{"compound": "ZrSiC2", "space_group": "P-4m2", "method": "HSE", "lowest optical phonon at the zone centre (negative if imaginary) [cm⁻¹]": 240.1}